DFT results

## RuTiW4Ta4 (P-1, #2)
r²SCAN results
longitudinal speed of sound in a polycrystal: 4.766 km/s
transverse speed of sound in a polycrystal: 2.381 km/s
elastic Debye temperature: 313.0 K

## Ga2InP2As (Imm2, #44)
GGA-PBEsol results
longitudinal speed of sound in a polycrystal: 5.164 km/s
transverse speed of sound in a polycrystal: 2.939 km/s
elastic Debye temperature: 344.2 K

## ordered Ba0.25Sr1.75Au (P3m1, #156)
GGA-PBEsol results
longitudinal speed of sound in a polycrystal: 2.170 km/s
transverse speed of sound in a polycrystal: 1.072 km/s
elastic Debye temperature: 103.7 K

## ordered SrAl1.5Ga0.5S2Se2 (Pm, #6)
GGA-PBEsol results
longitudinal speed of sound in a polycrystal: 4.247 km/s
transverse speed of sound in a polycrystal: 2.465 km/s
elastic Debye temperature: 280.4 K

## Ca6Si2O (Fm-3m)
SevenNet-l3i5 (machine-learned potential) results
longitudinal speed of sound in a polycrystal: 5.815 km/s
transverse speed of sound in a polycrystal: 3.388 km/s
elastic Debye temperature: 386.2 K

## VMo2Ti (F-43m, #216)
MACE-MPA-0 (machine-learned potential) results
longitudinal speed of sound in a polycrystal: 5.656 km/s
transverse speed of sound in a polycrystal: 2.396 km/s
elastic Debye temperature: 324.6 K

## Pd2KH (Fd-3m, #227)
GGA-PBEsol results
longitudinal speed of sound in a polycrystal: 3.940 km/s
transverse speed of sound in a polycrystal: 1.782 km/s
elastic Debye temperature: 233.9 K

## Ag2Cu2Ni (Cm, #8)
GGA-PBEsol results
longitudinal speed of sound in a polycrystal: 4.544 km/s
transverse speed of sound in a polycrystal: 2.007 km/s
elastic Debye temperature: 284.8 K

## Cu2TlCsBr3Cl (P1, #1)
GGA-PBEsol results
longitudinal speed of sound in a polycrystal: 1.722 km/s
transverse speed of sound in a polycrystal: 0.857 km/s
elastic Debye temperature: 89.54 K

## MgGeAsP (I2_12_12_1, #24)
LDA results
longitudinal speed of sound in a polycrystal: 5.287 km/s
transverse speed of sound in a polycrystal: 2.777 km/s
elastic Debye temperature: 326.9 K

## ordered Zn0.75Cd0.25S0.25Te0.75 (Cm, #8)
GGA-PBEsol results
longitudinal speed of sound in a polycrystal: 3.853 km/s
transverse speed of sound in a polycrystal: 2.008 km/s
elastic Debye temperature: 223.3 K

## Al4TaHf (F-43m, #216)
PET-MAD-S 1.6 (machine-learned potential) results
longitudinal speed of sound in a polycrystal: 5.898 km/s
transverse speed of sound in a polycrystal: 3.667 km/s
elastic Debye temperature: 476.1 K

## Al5Nb (Cm, #8)
GGA-PBEsol results
longitudinal speed of sound in a polycrystal: 6.823 km/s
transverse speed of sound in a polycrystal: 3.784 km/s
elastic Debye temperature: 495.8 K

## Hf3Bi (Pm-3n)
PET-OMAD-S (machine-learned potential) results
longitudinal speed of sound in a polycrystal: 3.252 km/s
transverse speed of sound in a polycrystal: 1.495 km/s
elastic Debye temperature: 179.8 K

## B4AsP3 (P-43m, #215)
PET-OMAD-S (machine-learned potential) results
longitudinal speed of sound in a polycrystal: 9.384 km/s
transverse speed of sound in a polycrystal: 5.888 km/s
elastic Debye temperature: 842.4 K

## La5YAu4Zn2 (I4mm)
GGA-PBEsol results
longitudinal speed of sound in a polycrystal: 3.215 km/s
transverse speed of sound in a polycrystal: 1.536 km/s
elastic Debye temperature: 176.1 K

## SrBaGe (F-43m, #216)
PET-MAD-S 1.6+D3(BJ) (machine-learned potential) results
longitudinal speed of sound in a polycrystal: 3.414 km/s
transverse speed of sound in a polycrystal: 1.902 km/s
elastic Debye temperature: 185.7 K

## AlNiCoTi (F-43m, #216)
PET-OMat-S (machine-learned potential) results
longitudinal speed of sound in a polycrystal: 6.200 km/s
transverse speed of sound in a polycrystal: 3.060 km/s
elastic Debye temperature: 439.6 K

## NiCo2Ta (P4/mmm, #123)
GGA-PBEsol results
longitudinal speed of sound in a polycrystal: 5.930 km/s
transverse speed of sound in a polycrystal: 3.312 km/s
elastic Debye temperature: 483.9 K

## BaSrMg4 (Imm2)
GGA-PBEsol results
longitudinal speed of sound in a polycrystal: 3.632 km/s
transverse speed of sound in a polycrystal: 1.889 km/s
elastic Debye temperature: 195.7 K

## SnGaYZn (Pmmm, #47)
GGA-PBEsol results
longitudinal speed of sound in a polycrystal: 4.182 km/s
transverse speed of sound in a polycrystal: 2.318 km/s
elastic Debye temperature: 282.2 K

## TaHf3CN3 (Pm-3m, #221)
PET-OMAD-S (machine-learned potential) results
longitudinal speed of sound in a polycrystal: 5.747 km/s
transverse speed of sound in a polycrystal: 3.260 km/s
elastic Debye temperature: 480.6 K

## Al5NP4 (Imm2, #44)
GGA-PBEsol results
longitudinal speed of sound in a polycrystal: 8.098 km/s
transverse speed of sound in a polycrystal: 4.511 km/s
elastic Debye temperature: 570.8 K

## trichromium silicide (Cr3Si) (Fm-3m, #225)
MACE-MPA-0 (machine-learned potential) results
longitudinal speed of sound in a polycrystal: 6.662 km/s
transverse speed of sound in a polycrystal: 3.133 km/s
elastic Debye temperature: 467.1 K
experiment: Cr3Si (Pm-3n): Debye temperature = 439 K (film, from parallel-resistor fit to resistivity curve, Bloch-Grüneisen resistivity fit)